## the second intermediate in the aqueous cleavage of the Si-O bond of Si(CF3)(OH)2-OSiH3 (a cluster model of a low-k film or a silane's monolayer) by HF2⁻, 3 further explicit waters, etchant at 1 mol/L, associative path; at this point: adduct
B3LYP-D4/C-PCM results
Si(central)–O(leaving) bond length: 1.923 Å
Si–F bond distance (new bond): 1.648 Å
∠(new ligand–central atom–leaving group): 84 °

## TS3 (Si(OSiH₃)(OH)₂-OSiH₃ + H₃PO₄, Si–O cleavage path, SiO₂ cluster model, aq.), 1 further explicit water, etchant at 1 mol/L, associative path; at this point: Si-O breaks
B3LYP-D4/C-PCM results
Si(central)–O(leaving) bond length: 2.250 Å
abs(ν_imag): 87 1/cm